First-principles data

DD-r2SCAN gives a C self-interstitial (C_{i}) in 4H-carborundum (overall spin moment 1 μB when the defect charge is -1, 0 μB when it is -2) (remark: such values missed their lab check) an emission FWHM at 0 K for hole capture in charge state -2 of 0.43 eV.